First-principles data

Task: estimate the PBEsol on r²SCAN+rVV10 geometries result for a (111) superlattice of rock-salt MgO and ZnO (1 and 1 cation planes in turn, stress-free, space group R-3m, pseudocubic axes a ≤ b ≤ c) (remark: this method missed its lab check).
Answer: optical permittivity along a 4.01, optical permittivity along b 4.01 and optical permittivity along c 4.01